Calculated properties

Calculations on a (100)-oriented Rh3Ga surface [Pmmn] (8.7 Å film) with rev-vdW-DF2 yield a work function of 5.16 eV.

Calculations on a (110)-oriented Hf2ZrC3 surface [I4/mmm] (6.9 Å film) with HSE06 (remark: doubtful: it includes the strain energy of another functional's geometry) yield a surface energy of 1.83 J/m².

Calculations on the V_S⁰ defect in Zr2AgS4 [I41/amd] (28-atom cell) with rMGGAC yield a density of states within about 0.4 eV of the Fermi level of 0.421 states/eV per atom.

With r²SCAN, we obtain for the Ti_i⁰ defect in MgTi4O8 [I-4m2] (26-atom cell) (remark: doubtful: the average over energy may be far from the value at the Fermi level itself, and can even change the other way) a density of states within about 0.4 eV of the Fermi level of 0.389 states/eV per atom.

With AM05, we obtain for a (100)-oriented Au2Zn3 surface [Fdd2] (6.9 Å film) (remark: doubtful: it includes the strain energy of another functional's geometry) a surface energy of 1.20 J/m².

With PET-OMAD-S (machine-learned potential), we obtain for La8CuSn2 [P-1] a volume of 29.6 Å³ per atom.

Calculations on the P_C defect (next to 1 Mo and 3 Si) in WMoSi3C5 [R3m] (1 in 20) with r²SCAN (remark: doubtful: the average over energy may be far from the value at the Fermi level itself, and can even change the other way) yield a density of states within about 0.4 eV of the Fermi level of 0.350 states/eV per atom.

Calculations on a (110)-oriented Mg2PdBi surface [P4/mmm] (4.6 Å film) with MS-PBEl yield a density of states within about 0.2 eV of the Fermi level of 0.345 states/eV per atom.

With PBEsol, we obtain for a (100)-oriented CoMnS3 surface [P21/m] (17.0 Å film) a surface energy of 0.81 J/m².

With PBEsol, we obtain for a (010)-oriented NaO2Br surface [P21/c] (11.3 Å film) a theoretical smallest direct gap of 1.822 eV.

With r²SCAN, we obtain for the Sn_Ga defect (site 2 of 2) in Ga2AlB2As5 [R3m] (1 in 6) a lattice constant a of 3.791 Å, a lattice constant c of 46.96 Å, a mean distance from the doped site to its 4 nearest neighbours of 2.566 Å and a change in volume per atom of 2.094 %.

Calculations on the (110) surface of Ti2CO [I41/amd] (6.0 Å film) with SCAN+rVV10 (remark: doubtful: it includes the strain energy of another functional's geometry) yield a surface energy of 3.16 J/m².